Calculated properties

Within vdW-DF-cx, the (110) surface of Mg3La4Y (space group P4/mmm) (5.4 Å film) (remark: doubtful) is found to have a density of states within about 0.2 eV of the Fermi level of 1.353 states/eV per atom.
Within HISS, the (100) surface of PtNi6Zn2 (space group C2/m) (15.1 Å film) is found to have a density of states within about 0.2 eV of the Fermi level of 0.187 states/eV per atom, a spin polarisation near the Fermi level of -2.99 % and a largest spin moment on one atom of 0.998 μB.
A (0001)-oriented surface of hexagonal Sr₃MnN₃ (space group P6₃/m, #176) (7.8 Å film) was studied in DFT (PBEsol) (remark: doubtful), where its density of states within about 0.2 eV of the Fermi level equals 0.607 states/eV per atom and its spin polarisation near the Fermi level equals 50.50 %.
tetragonal MoIr₂Al (space group P4/mmm, #123) was studied in r2SCAN+SOC, where its density of states within about 0.2 eV of the Fermi level equals 0.255 states/eV per atom and its mean Fermi velocity equals 7.466 10⁵ m/s.